{"compound": "clean Si(001)-2×1", "system": "reaction NH3(g) → NH2* + H* (dissociative adsorption; NH2 goes to the Si atom and H to the Ge atom) at neighbouring atoms of two dimers in one row (bare Si and bare Ge), 2.36 nm² cell", "method": "transition-state theory on HSE06-D3(BJ)//r²SCAN+rVV10", "remark": "r2SCAN+rVV10 missed its lab check on barriers; a state with two lone dangling bonds may have a lower, spin-polarized form; the adsorbed state is at another site", "base-10 logarithm of the rate constant (s⁻¹) at 400 °C, with the adsorbed state as the initial state": 4.1, "base-10 logarithm of the rate constant (s⁻¹) at 600 °C, with the adsorbed state as the initial state": 6.0, "base-10 logarithm of the rate constant (s⁻¹) at 800 °C, with the adsorbed state as the initial state": 7.2, "base-10 logarithm of the rate constant (s⁻¹) at 1000 °C, with the adsorbed state as the initial state": 8.0}
{"compound": "cubic Ir", "space_group": "Fm3̄m", "system": "H-O pair, with H interstitial and O substituting off-center for Ir,, supercell: 108 sites, separation: 4.22 Å, shared host neighbors: none, Ir neighbors: 6 for H, 3 for O", "method": "r2SCAN", "remark": "not checked against measurements; may include binding to the vacancy beside O", "binding energy (positive for attraction) [eV]": 0.088}
{"compound": "cubic IrAl", "space_group": "Pm3̄m", "system": "S bound to the Al vacancy, S adjacent to 6 Ir and 2 Al", "method": "r2SCAN", "remark": "not checked against measurements; the real crystal is probably full of vacancies, unlike this ideal one; the small cell strains the interstitial, raising its energy", "E_b of interstitial S to the vacancy (no ZPE, E_b > 0 for attraction) [eV]": 3.30, "E_bind(S_i–vacancy) incl. ZPE (attraction positive) [eV]": 3.33}
{"compound": "Hf₀.₅Zr₀.₅O₂/SiO₂/Si(001)", "system": "Hf atom (bonded to 6 O at 1.99 to 2.23 Å; at the SiO2/Hf0.5Zr0.5O2 interface nearest the channel's lower face) in a stack", "method": "HSE06 ΔSCF", "remark": "atoms' shifts narrowly missed their lab check; one small model of the interface; a final state kept from drawing electrons into an empty level; the frozen core made Hf's shifts 21% too large in test molecules", "core-level shift (CLS) of Hf 4f from its mean binding energy at interior sites of the amorphous Hf₀.₅Zr₀.₅O₂ [eV]": 0.01}
{"compound": "amorphous oxide with a metal composition of In:Ga:Zn = 1:4:1", "system": "O atom (of a hydroxyl; neighbours Ga at 1.86 Å (which has 4 O), Zn at 1.99 Å (4 O); H at 0.984 Å; 0.98 Å from the defect) at interstitial H (charge -1; as a hydroxyl; nearest metals Ga at 2.4 Å, Zn at 2.5 Å, Zn at 2.5 Å, Ga at 2.8 Å and In at 3.0 Å)", "method": "r2SCAN", "remark": "such values missed their lab check; a learned potential made the glass; it may ionize in a larger cell; metals trap two of the electrons, and in HSE06 such forms are almost never as stable as charge +1", "¹⁷O quadrupolar coupling constant C_Q [MHz]": 6.66, "quadrupolar asymmetry parameter η_Q": 0.65}
{"compound": "aqueous cleavage of the Si-O bond of SiF3-OAs(OH)2 (a cluster model of arsenic-doped oxide) by F⁻", "system": "associative pathway, 3 additional explicit waters, etchant concentration 1 mol/L", "method": "LC-ωPBE-D3(BJ)/SMD//B3LYP-D4", "remark": "this method missed its lab check; the change with temperature is unreliable", "log10 of the Eyring rate constant per bond (s⁻¹) at 80 °C and 1 M etchant": 7.1}
{"compound": "amorphous oxide with a metal composition of In:Ga:Zn = 5:1:3", "system": "O atom (bonded to 4 In; 2.54 Å from the defect) at an O vacancy holding one H (charge +1; as H on metal; the missing O was bonded to 3 In and 1 Zn; nearest metals Zn at 1.8 Å, In at 2.2 Å, In at 2.3 Å, In at 2.5 Å and In at 3.6 Å)", "method": "r2SCAN", "remark": "not checked against measurements; a learned potential made the glass; without the cell's charged background, about 0.2 eV higher per unit of positive charge; with the core hole its sign may differ", "O 1s XPS binding energy shift (initial-state approximation) referenced to the mean of all O sites in the defect-free film [eV]": 0.28, "initial-state O 1s core-level binding energy shift relative to the same atom in the defect-free structure [eV]": 0.49}
{"compound": "LaNi2Si", "space_group": "R-3m", "system": "r2SCAN structure", "method": "HSE06 + Boltzmann transport with a constant mean free path", "remark": "not checked against measurements", "transverse Lorentz-force magnetoresistance Δρ/ρ (mean over three axes, B × MFP = 100 T nm) [%]": 1.3, "transverse Lorentz-force magnetoresistance Δρ/ρ (mean over three axes, B × MFP = 1000 T nm) [%]": 24, "longitudinal orbital magnetoresistance Δρ/ρ at Bℓ = 100 T nm, averaged over three axes [%]": 0.59, "longitudinal orbital magnetoresistance Δρ/ρ at Bℓ = 1000 T nm, averaged over three axes [%]": 13}
{"compound": "methyl-terminated amorphous SiO₂ with residual OH (2.8 Si-CH₃ and 1.4 OH per nm²), a model of SiOCH", "system": "reaction O-H* + RuCpEt(CO)2 → O-RuEt(CO)2* + CpH (RuCpEt(CO)2 = dicarbonyl(cyclopentadienyl)(ethyl)ruthenium) at a full inhibitor layer of (dimethylamino)trimethylsilane (bound by SiMe3(NMe2) + H* → SiC3H9* + C2H7N; 0.7 per nm²), surface cell area 1.45 nm², p = 10 Pa", "method": "transition-state theory on ωB97M-V//r²SCAN+rVV10", "remark": "not checked against measurements; one patch of a glass that a learned potential made; the slab may have a lower form; with estimated vibrations", "log10 of the net rate per site in s⁻¹ at 150 °C, for this reaction in the absence of competing ones": -17.7, "log10 of the net rate per site in s⁻¹ at 250 °C, for this reaction in the absence of competing ones": -14.2, "log10 of the net rate per site in s⁻¹ at 350 °C, for this reaction in the absence of competing ones": -12.0}
{"compound": "amorphous HfO₂ with 6.7 OH groups/nm²", "system": "I atom (bonded to Hf of the surface; accepting an H bond from O) of reacted HI (split into I (on Hf) and H (on O)), surface coverage 0.84 nm⁻²", "method": "r²SCAN on r²SCAN+rVV10 geometries", "remark": "one small patch, and a learned potential made the glass; other products may be lower", "Bader charge on I in the ground state [e]": -0.73, "q_Bader(I) with the core hole (hole charge included) [e]": 0.05, "Bader electrons gained by the adsorbate upon core-hole creation (overestimates the charge transfer)": 0.22}
{"compound": "La-doped polar orthorhombic ZrO₂ (Pca2₁) with La on 6.25% of cation sites, compensating vacancies on 1.56% of O sites, and the dopants filling adjacent cation planes normal to b in turn", "system": "zero stress, Zr₃₀La₂O₆₃ supercell, lowest-energy unconstrained polarization switching path found for 32 formula units", "method": "HSE06 on r²SCAN+rVV10 geometries", "calculated E_g (at the transition state) [eV]": 5.2}
{"compound": "w-AlN", "system": "potassium at an interstitial site (Kᵢ), lowest-energy state along the hop path", "method": "HSE06", "remark": "depends on the cell's size; a rival form or path lies close; not checked against measurements", "lowest of the three principal elastic dipole components, charge +1, Fermi level pinned to the VBM (positive = lattice dilation) [eV]": 13.6, "P_2 (principal elastic dipole components ordered P_1 ≤ P_2 ≤ P_3, positive = expansive), q = +1, E_F = E_VBM [eV]": 13.6, "largest principal value of the elastic dipole tensor in charge state +1 with the Fermi level at the VBM (positive for lattice expansion) [eV]": 44.7}
{"compound": "hexagonal TaSi₂", "space_group": "P6₂22", "system": "diffusion of interstitial sodium", "method": "r2SCAN", "net Bader charge of the Na atom in the transition state [e]": 0.72, "m_Na at the TS [μ_B]": 0.0, "relaxation volume at the saddle point [Å³]": 25.2, "shortest Na-Si interatomic distance at the saddle point [Å]": 2.60, "shortest Na-Ta interatomic distance at the saddle point [Å]": 2.72}
{"compound": "Cl-for-O substitution in amorphous In-Zn oxide with 1 In to every 1 Zn", "system": "site average, E_F at the conduction-band edge, referenced to ½Cl₂ and ½O₂", "method": "HSE06 (relaxed in HSE06)", "remark": "a learned potential made the glass; not checked against measurements; the sites that gave a value needn't be typical; some sites trap no further electrons; some of its traps are shallow in r2SCAN, and may ionise in a larger cell", "E^f (q = -1) [eV]": 3.23}
{"compound": "N on O's site in amorphous In-Ga-Zn oxide (In:Ga:Zn = 1:2:1)", "system": "at an O site originally bonded to Zn at 1.87 Å, Zn at 1.91 Å, In at 1.99 Å", "method": "DD-PBE0", "remark": "a learned potential made the glass; not checked against measurements, and a related check on crystals missed; a single hole may be bound too weakly; one site in one model; includes a lasting rearrangement of the glass", "effective Hubbard correlation energy U of the defect [eV]": 0.38}
{"compound": "0.781 at.% B-substituted Si (Fd-3m, impurity density 3.9×10²⁰ cm⁻³)", "system": "neutral dopants arranged periodically, fixed undoped r2SCAN cell, without spin-orbit interaction", "method": "LAK on r²SCAN geometries", "remark": "not checked against measurements", "Ω_cell × rms hole–dopant matrix element M_kk′ for k and k′ 0.50 Å⁻¹ apart at 0.23 eV from the band edge [eV Å³]": 18}